Q: What does DFT (r2SCAN) give for F6 In1 Sb1 V1 (P3)?
A: The computed maximum gap around the Fermi energy is 1.352 eV and the computed energy of the lowest unoccupied state relative to the highest occupied state is 1.352 eV.

Task: estimate the SevenNet-l3i5 (machine-learned potential) result for Co1 Cu1 Ni4 (P4/mmm).
Answer: VRH shear modulus G 82.56 GPa, E_VRH 218.4 GPa, elastic stiffness c11 350.1 GPa, elastic stiffness c12 99.65 GPa, elastic stiffness c13 171.1 GPa and elastic stiffness c33 262.7 GPa

Task: estimate the DFT (r2SCAN) result for Li substituting for Zn in stannite Cu2ZnGeSe4 (I-42m) (1 in 4).
Answer: lattice parameter along the a axis 5.588 Å, cell parameter along the c axis 11.15 Å, mean dopant–neighbour distance over the 4 closest atoms 2.488 Å and relative change in volume per atom -0.056 %

Q: What does DFT-PBEsol give for the (10-10) face of Al3 Hf3 Pd2 Rh1 (P-62m) (12.4 Å film)?
A: The density of electronic states g(E) within roughly 0.2 eV on either side of the Fermi level is 0.716 states/eV per atom.

Q: What does mTASK give for KNa2YBr6 (R3)?
A: The computed band gap E_g is 6.64 eV.

Q: What does DFT-PBEsol give for Sr_La in Al4 La1 Sc5 (P4/mmm) (1 in 4)?
A: The density of electronic states g(E) within roughly 0.4 eV on either side of the Fermi level is 0.694 states/eV per atom.

Task: estimate the DFT (r2SCAN) result for the (11-20) face of Cd4 Se5 Zn1 (R3m) (4.2 Å film).
Answer: E_surf 0.30 J m⁻²

Q: What does PET-OMat-S (machine-learned potential) give for Mo substituting for Nb (next to 2 Au and 12 Nb) in Nb3Au2 (I4/mmm) (1 in 15)?
A: The ΔE_sub is 0.17 eV.

Task: estimate the DFT (r2SCAN) result for Pt_Pb in alpha-PbO2 (1 in 8).
Answer: lattice parameter along the a axis 4.979 Å, lattice parameter b 5.899 Å, cell parameter along the c axis 5.447 Å, mean dopant–neighbour distance over the 6 closest atoms 2.017 Å and relative change in volume per atom -2.738 %

Task: estimate the DFT-PBEsol result for WMoPt4 (P4/mmm).
Answer: density of electronic states g(E) within roughly 0.2 eV on either side of the Fermi level 0.656 states/eV per atom, VRH shear modulus G 128.8 GPa, E_VRH 336.5 GPa, elastic stiffness c11 532.1 GPa, elastic stiffness c12 121.4 GPa and elastic stiffness c13 211.6 GPa

Task: estimate the hybrid DFT (HSE06) result for the (101) face of tetragonal Cr2B (8.1 Å film).
Answer: electron work function 4.21 eV
When Cr2B (Fddd) is measured, the work function is 2.46 eV (extrapolated to 0 K from linear high-temperature dependence).

Q: What does hybrid DFT (HSE06) give for neutral V_Si (site 7 of 8) in Ge5 Si8 Sn1 (Cm) (28-atom cell)?
A: The computed energy of the lowest unoccupied state relative to the highest occupied state is 0.000 eV.

Q: What does MEAM (force field) give for Ca5 Mg1 (P4/mmm)?
A: The frequency of the lowest Γ-point optical mode (negative values denote imaginary frequencies) is 53.19 1/cm.

Q: What does DFT-PBEsol give for Ir_Pd in L12 Pd3Sn (Pm-3m) (1 in 24)?
A: The computed energy of the lowest unoccupied state relative to the highest occupied state is 0.000 eV.

Q: What does SevenNet-0 (machine-learned potential) give for BaCaPt3Cu (R3m)?
A: The θ_D from elastic constants is 199.6 K.

Task: estimate the DFT (LDA) result for the (010) face of Ni1 Sn2 (Pnma) (6.0 Å film).
Answer: computed band gap E_g 0.00 eV

Task: estimate the HISS result for neutral V_Rh in Ga1 Mg1 Pd1 Rh1 (F-43m) (32-atom cell).
Answer: density of electronic states g(E) within roughly 0.4 eV on either side of the Fermi level 0.283 states/eV per atom

Q: What does SG4 give for the (100) face of Ge2 Mg1 Sr1 Zn1 (I-4m2) (6.6 Å film) (remark: doubtful)?
A: The density of electronic states g(E) within roughly 0.2 eV on either side of the Fermi level is 0.475 states/eV per atom.

Task: estimate the DFT-PBEsol result for the (110) face of Pd5 Sc4 Zr1 (P4/mmm) (6.8 Å film).
Answer: density of electronic states g(E) within roughly 0.2 eV on either side of the Fermi level 0.797 states/eV per atom

Task: estimate the DFT (r2SCAN) result for the (100) face of N5 Nb1 Y4 (I4) (11.2 Å film).
Answer: density of electronic states g(E) within roughly 0.2 eV on either side of the Fermi level 0.270 states/eV per atom

Task: estimate the HSEsol result for neutral Sr_Ba in Ba2 Bi1 N1 Sr1 (P4/mmm) (30-atom cell) (remark: doubtful).
Answer: computed maximum gap around the Fermi energy 0.237 eV

Task: estimate the DFT (r2SCAN) result for neutral In_i in Ga6 In1 P7 (P1) (28-atom cell).
Answer: maximum change in position of a host atom 2.572 Å

Task: estimate the DFT-PBEsol result for neutral V_In (site 2 of 4) in As1 In6 N2 P3 (Cm) (36-atom cell) (remark: doubtful: the moment doesn't fit the electron count, so bands are partly filled on this k-mesh).
Answer: computed energy of the lowest unoccupied state relative to the highest occupied state 0.000 eV

Task: estimate the hybrid DFT (HSE06) result for C5 O1 Zr6 (C2/m).
Answer: density of electronic states g(E) within roughly 0.4 eV on either side of the Fermi level 0.176 states/eV per atom